Simulation summary

| compound | system | theory | remark | result |
|---|---|---|---|---|
| amorphous In-Ga-Zn oxide (In:Ga:Zn = 1:2:1) | 12 O atoms (those within 4 Å of the defect) at interstitial H (charge -1; as H on metal; nearest metals Ga at 1.6 Å, Ga at 1.8 Å, Ga at 2.8 Å, In at 3.0 Å and Ga at 3.2 Å) | r2SCAN | not checked against measurements; a learned potential made the glass; usually not the lowest form at this charge; without the cell's charged background, about 0.2 eV higher per unit of positive charge | mean initial-state chemical shift in O 1s binding energy with respect to the same sites in the defect-free host -0.18 eV |
| amorphous indium gallium oxide with an atomic In:Ga ratio of 1:5 | 12 O atoms (those within 4 Å of the defect) at an O vacancy (charge +2; the missing O was bonded to 3 Ga; nearest metals Ga at 2.1 Å, Ga at 2.4 Å, Ga at 3.0 Å, Ga at 3.1 Å and Ga at 3.6 Å) | r2SCAN | not checked against measurements; a learned potential made the glass; includes a lasting rearrangement of the glass; without the cell's charged background, about 0.2 eV higher per unit of positive charge | mean initial-state chemical shift in O 1s binding energy with respect to the same sites in the defect-free host 0.00 eV |
| amorphous In-Ga-Zn oxide (In:Ga:Zn = 2:3:1) | 15 O atoms (those within 4 Å of the defect) at an O vacancy (charge +2; the missing O was bonded to 2 In and 2 Ga; nearest metals Ga at 2.2 Å, In at 2.4 Å, In at 2.5 Å, Ga at 3.0 Å and Ga at 3.3 Å) | r2SCAN | not checked against measurements; a learned potential made the glass; without the cell's charged background, about 0.2 eV higher per unit of positive charge | mean initial-state chemical shift in O 1s binding energy with respect to the same sites in the defect-free host 0.16 eV |
| amorphous In-Ga-Zn oxide (In:Ga:Zn = 4:1:1) | 11 non-hydroxyl O atoms (those within 4 Å of the defect) at interstitial H (charge -1; as a hydroxyl; nearest metals In at 2.5 Å, In at 2.7 Å, In at 2.8 Å, In at 3.2 Å and In at 3.3 Å) | r2SCAN | not checked against measurements; a learned potential made the glass; metals trap two of the electrons, and in HSE06 such forms are almost never as stable as charge +1; includes a lasting rearrangement of the glass; without the cell's charged background, about 0.2 eV higher per unit of positive charge | mean initial-state chemical shift in O 1s binding energy with respect to the same sites in the defect-free host 0.02 eV |
| amorphous indium zinc oxide with an atomic In:Zn ratio of 1:3 | 10 O atoms (those within 4 Å of the defect) at an O vacancy holding one H (charge +1; as H on metal; the missing O was bonded to 2 In and 2 Zn; nearest metals Zn at 1.9 Å, Zn at 2.2 Å, In at 2.4 Å, In at 2.4 Å and Zn at 3.1 Å) | r2SCAN | not checked against measurements; a learned potential made the glass; without the cell's charged background, about 0.2 eV higher per unit of positive charge | mean initial-state chemical shift in O 1s binding energy with respect to the same sites in the defect-free host 0.18 eV |
| amorphous InGaZnO_x (In/Ga/Zn molar ratio 1/3/6) | 11 O atoms (those within 4 Å of the defect) at an O vacancy (charge +2; the missing O was bonded to 2 Ga and 1 Zn; nearest metals Ga at 1.6 Å, Ga at 2.0 Å, Zn at 2.4 Å, Ga at 3.3 Å and Zn at 3.3 Å) | r2SCAN | not checked against measurements; a learned potential made the glass; includes a lasting rearrangement of the glass; without the cell's charged background, about 0.2 eV higher per unit of positive charge | mean initial-state chemical shift in O 1s binding energy with respect to the same sites in the defect-free host 0.39 eV |
| amorphous InGaZnO_x (In/Ga/Zn molar ratio 1/4/1) | 102 O atoms, non-defective cell, melt-quench realization 8 | r2SCAN | not checked against measurements; a learned potential made the glass | mean initial-state ΔE_B(O 1s) of the 6 atoms bonded to 1 In, 2 Ga and 1 Zn (vs. mean of all O) 0.23 eV; mean initial-state ΔE_B(O 1s) of the 10 atoms bonded to 1 In, 1 Ga and 1 Zn (vs. mean of all O) -0.35 eV |
| amorphous Ga-Zn oxide (Ga:Zn = 5:1) | 12 O atoms (those within 4 Å of the defect) at an O vacancy holding one H (charge -1; as H on metal; the missing O was bonded to 3 Ga; nearest metals Ga at 1.6 Å, Ga at 2.1 Å, Ga at 2.2 Å, Zn at 3.2 Å and Ga at 3.6 Å) | r2SCAN | not checked against measurements; a learned potential made the glass; metals trap two of the electrons; without the cell's charged background, about 0.2 eV higher per unit of positive charge | mean initial-state chemical shift in O 1s binding energy with respect to the same sites in the defect-free host -0.13 eV |
| amorphous In-Zn oxide (In:Zn = 5:1) | 11 non-hydroxyl O atoms (those within 4 Å of the defect) at interstitial H (charge -1; as a hydroxyl; nearest metals Zn at 2.3 Å, Zn at 2.6 Å, In at 2.7 Å, In at 2.7 Å and In at 3.0 Å) | r2SCAN | not checked against measurements; a learned potential made the glass; it may ionize in a larger cell; metals trap two of the electrons, and in HSE06 such forms are almost never as stable as charge +1; includes a lasting rearrangement of the glass; without the cell's charged background, about 0.2 eV higher per unit of positive charge | mean initial-state chemical shift in O 1s binding energy with respect to the same sites in the defect-free host 0.10 eV |
| amorphous In-Ga-Zn oxide (In:Ga:Zn = 1:3:2) | 17 O atoms (those within 4 Å of the defect) at an O vacancy holding one H (charge -1; as H on metal; the missing O was bonded to 2 Ga and 1 Zn; nearest metals Ga at 1.5 Å, Ga at 1.6 Å, Zn at 2.0 Å, Ga at 3.5 Å and Zn at 3.5 Å) | r2SCAN | not checked against measurements; a learned potential made the glass; metals trap two of the electrons, and in HSE06 such forms are almost never as stable as charge +1; without the cell's charged background, about 0.2 eV higher per unit of positive charge | mean initial-state chemical shift in O 1s binding energy with respect to the same sites in the defect-free host -0.17 eV |
| amorphous indium zinc oxide with an atomic In:Zn ratio of 2:1 | 14 O atoms (those within 4 Å of the defect) at an O vacancy (charge +2; the missing O was bonded to 2 In and 1 Zn; nearest metals In at 2.4 Å, Zn at 2.6 Å, In at 2.8 Å, In at 3.0 Å and In at 3.1 Å) | r2SCAN | not checked against measurements; a learned potential made the glass; without the cell's charged background, about 0.2 eV higher per unit of positive charge | mean initial-state chemical shift in O 1s binding energy with respect to the same sites in the defect-free host 0.09 eV |
| amorphous In-Ga-Zn oxide (In:Ga:Zn = 3:2:1) | 12 O atoms (those within 4 Å of the defect) at interstitial H (charge -1; as H on metal; nearest metals In at 1.9 Å, In at 1.9 Å, Zn at 2.3 Å, In at 2.7 Å and Ga at 3.3 Å) | r2SCAN | not checked against measurements; a learned potential made the glass; usually not the lowest form at this charge; without the cell's charged background, about 0.2 eV higher per unit of positive charge | mean initial-state chemical shift in O 1s binding energy with respect to the same sites in the defect-free host -0.06 eV |
| amorphous gallium zinc oxide with an atomic Ga:Zn ratio of 2:1 | 19 non-hydroxyl O atoms (those within 4 Å of the defect) at an O vacancy holding two H (charge +2; as one H on metal and a hydroxyl; the missing O was bonded to 2 Ga and 2 Zn; nearest metals Ga at 1.7 Å, Ga at 2.3 Å, Zn at 2.4 Å, Zn at 2.5 Å and Ga at 3.5 Å) | r2SCAN | not checked against measurements; a learned potential made the glass; without the cell's charged background, about 0.2 eV higher per unit of positive charge | mean initial-state chemical shift in O 1s binding energy with respect to the same sites in the defect-free host 0.21 eV |
| a-Al2O3-coated a-InGa3Zn2O8 | model's 2 O atoms bonded to two Al and one Zn in the amorphous Al2O3 in a stack | PBEsol on HSE06 geometries | atoms' shifts narrowly missed their lab check; one small model of the interface | average O 1s binding-energy shift in the initial-state approximation, referenced to the mean of the oxygen atoms inside the amorphous Al2O3 0.10 eV; minimum initial-state O 1s core-level shift relative to the mean line inside the amorphous Al2O3 -0.02 eV; maximum initial-state O 1s XPS chemical shift, measured from the mean peak position inside the amorphous Al2O3 0.22 eV |
| amorphous indium gallium oxide with an atomic In:Ga ratio of 1:1 | 13 O atoms (those within 4 Å of the defect) at an O vacancy (charge 0; the missing O was bonded to 2 In and 2 Ga; nearest metals In at 2.0 Å, Ga at 2.0 Å, Ga at 2.4 Å, In at 2.9 Å and In at 3.4 Å) | r2SCAN | not checked against measurements; a learned potential made the glass | mean initial-state chemical shift in O 1s binding energy with respect to the same sites in the defect-free host 0.16 eV |
| amorphous gallium zinc oxide with an atomic Ga:Zn ratio of 1:1 | 14 O atoms (those within 4 Å of the defect) at an O vacancy holding one H (charge -1; as H on metal; the missing O was bonded to 2 Ga and 1 Zn; nearest metals Ga at 1.4 Å, Ga at 2.0 Å, Zn at 2.0 Å, Ga at 3.3 Å and Ga at 3.5 Å) | r2SCAN | not checked against measurements; a learned potential made the glass; metals trap two of the electrons; includes a lasting rearrangement of the glass; without the cell's charged background, about 0.2 eV higher per unit of positive charge | mean initial-state chemical shift in O 1s binding energy with respect to the same sites in the defect-free host -0.02 eV |
| amorphous InGaZnO_x (In/Ga/Zn molar ratio 2/1/3) | 11 O atoms (those within 4 Å of the defect) at an O vacancy (charge 0; the missing O was bonded to 3 In and 1 Zn; nearest metals In at 1.9 Å, Zn at 2.3 Å, In at 2.4 Å, In at 2.5 Å and Zn at 2.8 Å) | r2SCAN | not checked against measurements; a learned potential made the glass; it may ionize in a larger cell | mean initial-state chemical shift in O 1s binding energy with respect to the same sites in the defect-free host 0.13 eV |
| amorphous indium gallium oxide with an atomic In:Ga ratio of 1:2 | 14 non-hydroxyl O atoms (those within 4 Å of the defect) at interstitial H (charge -1; as a hydroxyl; nearest metals Ga at 2.4 Å, In at 2.6 Å, Ga at 2.7 Å, Ga at 2.8 Å and Ga at 3.1 Å) | r2SCAN | not checked against measurements; a learned potential made the glass; metals trap two of the electrons, and in HSE06 such forms are almost never as stable as charge +1; includes a lasting rearrangement of the glass; without the cell's charged background, about 0.2 eV higher per unit of positive charge | mean initial-state chemical shift in O 1s binding energy with respect to the same sites in the defect-free host -0.05 eV |